First-principles data

crystal, space group, case, functional, result
monoclinic CdHgMg3SeTe4, #8, -, HSE, elastic Debye temperature 178.5 K
avogadrite (KBF4), Pnma, "(100) surface, 4.3 Å film", GGA-PBEsol, ionization potential 8.8 eV